Calculated properties

| Formula | Symmetry | Functional | Density of states within about 0.4 eV of the Fermi level [states/eV per atom] |
|---|---|---|---|
| Mg3Y3RhAgAu | P-6 | GGA-PBEsol | 0.750 |